| crystal | symmetry | system | functional | result |
|---|---|---|---|---|
| Ba₂UP₂O₁₀ | C2/m | - | MACE-MPA-0 (machine-learned potential) | formation energy from the elements -3.05 eV per atom |
| Mg₄HgS₂Te₃ | Cm | - | HSE06 | formation energy from the elements -1.00 eV per atom |
| MgPt2 | Pnma | - | PBEsol | bulk modulus B 180 GPa |
| In₂Te₂ClBr | Cm | - | LDA | average electron effective mass 0.36 m_e |
| Ta₃Nb₄Co₆ | R-3m | +0.75% biaxial strain in the (0001) plane | r2SCAN | out-of-plane strain normal to (0001) -0.598 % |
| W₄Cr₃ReSn₄ | Amm2 | - | r2SCAN | mass density 12.37 g/cm3; nearest-neighbor distance averaged over all atoms 2.662 Å; a-axis length 4.404 Å; b lattice parameter 4.404 Å; lattice parameter c 21.49 Å; mean distance between the chromium site and the 13 closest atoms 2.847 Å |
| Y₂AgCd | P4/mmm | +3.6% biaxial strain in the (001) plane, other dimensions held | BLYP | mean density of states in a window of roughly ±0.2 eV centred on EF 1.081 states/eV per atom; Fermi-surface average of vF 2.606 10⁵ m/s; energy difference ΔE with respect to the unstrained lattice 25.88 meV per atom; mean biaxial stress (tension positive) 3.987 GPa |
| Sc2Ge2O5 | P-3m1 | - | evGW@r²SCAN | theoretical band gap 1.71 eV |